Q: What does AM05 give for Ca2Tl3Al in Cm?
A: The near-Fermi-level density of states (DOS, window half-width ≈ 0.2 eV) is 0.459 states/eV per atom.

Q: What does N12 give for orthorhombic CaO₆PbTi₂ in Pmm2 (remark: doubtful)?
A: The electron effective mass m* is 0.99 m_0.

Q: What does PET-OMat-S (machine-learned potential) give for tetragonal AgBa₄Ge₄Zn₃ in I4̄2m?
A: The volume is 27.6 A^3/atom.

Q: What does PET-OMAD-S (machine-learned potential) give for triclinic Au₅Sn in P1̄?
A: The maximum phonon frequency at Γ (simulation cell) is 134.9 cm⁻¹.

Task: estimate the HSE06 result for GaInNAs in Pmn21.
Answer: volume 18.7 A^3/atom

Q: What does PET-OMAD-S+D3(BJ) (machine-learned potential) give for triclinic AlCuInLiS₂Te₂ in P1?
A: The volume is 23.2 A^3/atom.

Task: estimate the LDA result for rhombohedral Cd₄MgS₂Se₃ in R3m.
Answer: theoretical minimum vertical band gap 0.676 eV

Task: estimate the r²SCAN result for tetragonal AsHf₂ in I4/mmm.
Answer: ΔHf -0.62 eV atom⁻¹